First-principles data

Q: What does SOGGA give for Nb substituting for Hf (next to 6 Te) in Hf2ZrSeTe5 [P3m1] (1 in 8)?
A: The electronic density of states near the Fermi level (within about 0.4 eV) is 0.325 states/eV per atom.

Q: What does optB88-vdW give for Ni substituting for Ir in IrRh7 [Fm-3m] (1 in 4) (remark: doubtful: it includes the strain energy of another functional's geometry)?
A: The substitution energy E_sub is 0.13 eV.

Task: estimate the PET-OMat-S (machine-learned potential) result for tetragonal Pd4Cu [#139].
Answer: ΔEf -0.05 eV/atom

Task: estimate the r²SCAN result for lead incorporated on the aluminum sublattice in tetragonal K2AlH5 [#123] (1 in 4).
Answer: lattice parameter a 5.937 angstrom, c-axis lattice parameter 3.750 angstrom, average of the 6 shortest interatomic distances from the doping site 2.084 angstrom and atomic volume change ΔΩ/Ω0 7.270 %

Q: What does OFR2 give for monoclinic MgCd2STe2 [#8] (remark: doubtful)?
A: The hole effective mass (harmonic mean over directions) is 0.313 m₀.

Task: estimate the LDA result for a neutral magnesium monovacancy (site 2 of 2) in tetragonal Mg2YSi2 [#123] (30-atom cell).
Answer: electronic density of states near the Fermi level (within about 0.4 eV) 0.332 states/eV per atom

Task: estimate the PBEsol+SOC result for palladium incorporated on the nickel sublattice in monoclinic nickel tungstate (25% Pd) (remark: not the ground state).
Answer: total spin moment ms of the cell 4.002 μ_B, largest atomic spin magnetic moment 1.520 μ_B and highest atom-resolved orbital moment mL in absolute value 0.192 μ_B

Q: What does SevenNet-0 (machine-learned potential) give for a neutral F interstitial in GdSF [P4/nmm] (24-atom cell, from the pure elements)?
A: The E_f is -1.32 eV.

Task: estimate the EV93 result for Pd2NiZn [P4/mmm].
Answer: electronic density of states near the Fermi level (within about 0.4 eV) 0.962 states/eV per atom

Q: What does HSE06 give for the (110) facet of tetragonal Y3PdZn2 [#123] (5.0 Å film)?
A: The calculated energy band gap is 0.00 eV.

Q: What does HISS give for a sheet of Co2Te2ClBr [Pmm2] (1 layer) (remark: doubtful: this k-mesh is coarse for a metal)?
A: The workfunction is 7.14 eV.

Q: What does HSE06 give for a neutral Co vacancy (16-fold site) in NbCo5 [F-43m] (24-atom cell, Nb-rich) (remark: doubtful: it includes the strain energy of another functional's geometry)?
A: The E_f is 1.83 eV.